Crystal & Space group & Case & Theory & Mean nearest-neighbour distance [Å] & Film thickness (nucleus to nucleus) [Å] & Closest atom–atom distance [Å] \\
\hline
(010) monoclinic GeSi$_{2}$N$_{4}$ surface & P2$_{1}$/m & film thickness 4.4 Å & PBEsol & 1.700 & 3.670 & 1.615 \\